Simulation summary

| formula | symmetry | functional | formation energy [eV per atom] |
|---|---|---|---|
| Pb$_3$GeTe$_4$ | Pm$\bar{3}$m, No. 221 | r2SCAN+rVV10 | -0.32 |
| Sc3Ni2Si3 | Cmcm | r²SCAN | -0.90 |